DFT results

Compound & Case & Method & Remark & net Bader charge of the nitrogen atom in the ground state [e] & N Bader charge (core-hole state, incl. hole charge) [e] & Gain in QTAIM electron population of the adsorbate due to the core hole (exaggerates the charge transfer) \\
\hline
SiO$_2$ (amorphous, 4.1 surface OH per nm²) & N atom (bonded to 2 C and Al; accepting an H bond from O) of intact adsorbed Al(NMe2)3, 0.69 nm⁻² coverage & r²SCAN on r²SCAN+rVV10 geometries & one small patch, and a learned potential made the glass; the surface is metastable, as it has a lower form; at best metastable, as a reacted form is lower & -1.44 & -1.28 & 0.15 \\